Calculated properties

Task: estimate the r2SCAN+rVV10 result for the band of the bend of GeH bonded to three Ge (2 modes per cell) at the reacting site after the step SiH3* → SiH* + H2(g) (at two bonded surface atoms (Ge-SiH3 and Ge-H)) on otherwise H-terminated Ge(110) (simulation cell of 1.4 nm²) (remark: the product may have lower forms).
Answer: lowest harmonic normal-mode frequency within the band 555 cm-1 and highest harmonic normal-mode frequency within the band 586 cm-1

Q: What does LAK + Landauer transport give for the fcc Rh(111) / D022 Al3Nb(112) junction (listed from the bottom up, matched at 13:3 surface cells, strained by up to 2.4%, each crystal's close-packed rows turned from the last one's by 21°) (remark: the same calculation in r2SCAN missed its lab check on sharp joins of pure metals; an idealized interface; sensitive to the cell, as the crystal has few channels)?
A: The areal resistance is 10.1 fΩ m², the average electron reflection coefficient, incident from the bottom Rh is 97.1 %, the mean electron reflection probability, upper Al3Nb side is 30.2 % and the ballistic Landauer conductance per unit area is 0.06334 ×10¹⁵ S/m².

Task: estimate the transition-state theory on optB88-vdW//r2SCAN+rVV10 result for the reaction HfCp(NMe2)3 → C11H22HfN3* + H* (by C-H scission, on the surface's metal atoms; HfCp(NMe2)3 = (cyclopentadienyl)tris(dimethylamido)hafnium) on (2×1) oxygen-covered W(110) surface (½ ML in threefold sites) (A = 1.13 nm², P = 10 Pa) (remark: r2SCAN+rVV10 missed its lab check on sticking probabilities; assumes that the H is carried off; crowded by its periodic images; with estimated vibrations).
Answer: log10 of the net rate per site in s⁻¹ at 150 °C, ignoring competing reactions -1.0, log10 of the net rate per site in s⁻¹ at 250 °C, ignoring competing reactions -2.2, log10 of the net rate per site in s⁻¹ at 350 °C, ignoring competing reactions -3.0 and log10 of the net rate per site in s⁻¹ at 450 °C, ignoring competing reactions -3.5

Task: estimate the ωB97X-D3(BJ) result for gaseous IrOCl⁻ (doublet, anion of: chlorooxoiridium) (remark: a ground state's spin is unsure).
Answer: Ir Hirshfeld charge -0.25 e, O Hirshfeld charge -0.39 e, Cl Hirshfeld charge -0.37 e, spin population (Hirshfeld) of the iridium atom 0.65, spin population (Hirshfeld) of the oxygen atom 0.28 and spin population (Hirshfeld) of the chlorine atom 0.07

Q: What does RPBE give for the hcp-Ru (21-31) twin boundary (solute: Mo) (segregant areal density 1.07 nm^-2) (remark: the same calculation in r2SCAN missed its lab check)?
A: The ΔE_seg of the lowest-energy segregation site vs. the most stable bulk Ru site (negative = favourable) is -0.28 eV.

Task: estimate the HSE06 result for Al on Si's site next to interstitial H in 4H-SiC [P63mc] (in its lowest form at each charge) (remark: the pair may not be bound; not checked against measurements).
Answer: lowest principal value of the force dipole tensor at defect charge q = -2, Fermi level at the top of the valence band (positive when it dilates the crystal) 5.6 eV, middle eigenvalue of the elastic dipole tensor, charge state -2, EF at the valence band maximum (positive for lattice expansion) 6.5 eV and highest elastic dipole principal value for the defect with charge -2, Fermi level at the top of the valence band (expansion positive) 16.8 eV

Task: estimate the rev-vdW-DF2//r2SCAN+rVV10 result for the reaction H2S(g) → SH* + H* (dissociative adsorption) at the two atoms of one dimer (bare Si and bare Si) on otherwise H-passivated Si(001)-2×1 surface (surface supercell of 2.36 nm²) (remark: not checked against measurements).
Answer: adsorption energy before reaction (negative if bound) -0.68 eV and reaction energy relative to the separated reactants -2.53 eV

Q: What does ωB97M-V//ωB97X-D3(BJ) give for the gas-phase dissociative electron attachment e⁻ + AlOF2 → AlF2 + O⁻ (remark: not checked against measurements)?
A: The thermodynamic threshold energy at 0 K is 3.17 eV.

Q: What does CCSD(T)//ωB97X-D3(BJ) give for dissociative electron attachment to gas-phase IrOF4 yielding IrOF3⁻ + F (remark: not checked against measurements; some of this molecule's thresholds have a large triples correction; a ground state's spin is unsure)?
A: The thermodynamic threshold energy at 0 K is -1.59 eV.

Q: What does RPBE give for an Al-site vacancy in CuAl [#12] (beta = 125°) (remark: the same calculation in r2SCAN missed its lab check on diffusion in compounds; its lowest form is Cu vacancy plus Cu on Al's site)?
A: The effective defect formation energy in the stoichiometric compound at 300 °C is 0.68 eV.

Task: estimate the rev-vdW-DF2 result for CH3N(CH)CH2* dissociation to CH3N(CH)CH* + H* on the RhAl(110) surface exposing both Al and Rh.
Answer: transition-state C–H bond length for the bond being broken 1.66 angstrom, magnitude of the imaginary frequency at the transition state in the rigid-slab approximation 817 cm-1, net Bader charge of the adsorbate at the transition state -0.64 e and ZPE correction to the forward barrier -0.14 eV

Task: estimate the CCSD(T)//ωB97X-D3(BJ) result for RuH2(CO)2(g) dissociating to RuH2(CO)(g) and CO(g) (remark: not checked against measurements).
Answer: dissociation energy at 0 K 1.63 eV

Task: estimate the PBEsol on HSE06 geometries result for a N-on-O antisite defect in Si2N2O [#36] (charge 0, spin 1/2, about Cs symmetry, nucleus: Si with 1 O at 1.62 Å and 3 N at 1.72 to 1.73 Å, 3.87 Å from the atom with the most spin, mean of 2 alike).
Answer: site spin magnetisation (Voronoi-cell integration) 0.001 electrons

Q: What does scalar-relativistic PBE0 give for an isolated pair of neutral Ir and Pb atoms (lowest electronic state found, head-on collision, by centre-of-mass energy) (remark: not checked against measurements)?
A: The distance of closest approach at 300 eV is 1.049 angstrom, the distance of closest approach at 1000 eV is 0.797 angstrom and the distance of closest approach at 3000 eV is 0.599 angstrom.

Q: What does ωB97M-V//ωB97X-D3(BJ) give for electron-impact cracking of CF2=CH gas to H⁺ + CF2C + 2e⁻ (parent molecule: 2,2-difluorovinyl radical) (remark: not checked against measurements)?
A: The thermodynamic threshold energy at 0 K is 17.73 eV.

Task: estimate the a collision-limit estimate on r2SCAN-D4//PBE0-D3(BJ) result for the gas-phase reaction SiMe3(OMe) → SiMe3 + OMe (remark: not checked against measurements).
Answer: log₁₀ of the upper-bound high-pressure-limit rate coefficient in s⁻¹ at 200 °C -31.6, log₁₀ of the upper-bound high-pressure-limit rate coefficient in s⁻¹ at 300 °C -22.8 and log₁₀ of the upper-bound high-pressure-limit rate coefficient in s⁻¹ at 400 °C -16.7